Computed values

a tetragonal ScMnGe(001) slab (I4/mmm) (13.4 Å film) was studied in r2SCAN (remark: doubtful), where its work function φ equals 2.76 eV. Within LAK, an Ir(W) center in tetragonal BaWO4 (1 in 4) (remark: doubtful: it includes the strain energy of another functional's geometry) is found to have a ΔE_sub of 8.25 eV. An O(C) center (site 1 of 2) in monoclinic TaNb2C3 (C2/m) (1 in 18) was studied in PBEsol, where its DOS within ~0.4 eV of EF equals 0.342 states/eV per atom. A Cu(Co) center in cubic CoPt7 (Fm-3m) (1 in 4) was studied in HSEsol (remark: doubtful), where its net magnetic moment of the simulation cell (spin only) equals 18.89 μB.